We ran r2SCAN with HSE06 band edges on the MgAu/Ge(110) interface (remark: this method failed its lab check) and found that its Schottky barrier to the conduction band is 0.71 eV and its Schottky barrier to the valence band is -0.05 eV. When the cubic TiN(100)/cubic ZnAl₂O₄(100) contact is calculated with r2SCAN+rVV10 with HSE06 band edges (remark: this method failed a lab check: a barrier's change between two metals on one substrate), the Schottky barrier to the conduction band is 2.08 eV and the Schottky barrier to the valence band is 3.96 eV. We ran r2SCAN+rVV10 with HSE06 band edges on the cubic PdGa(110)/rhombohedral GeTe(112̄0) contact (remark: this method failed a lab check: a barrier's change between two metals on one substrate) and found that its Schottky barrier to the conduction band is 0.82 eV. We ran r2SCAN+rVV10 with HSE06 band edges on the cubic Bi₂Ir₂O₇(100)/monoclinic La₂SiO₅(100) contact (remark: this method failed a lab check: a barrier's change between two metals on one substrate) and found that its Schottky barrier to the conduction band is 3.31 eV and its Schottky barrier to the valence band is 2.94 eV.